Crystal; Symmetry; Method; Remark; Hole eff. mass (directional harmonic avg.) [m₀]
AlSiSbN4; No. 146; DFT-PBEsol; -; 1.613
InHOSe; No. 11; EV93; doubtful; 0.547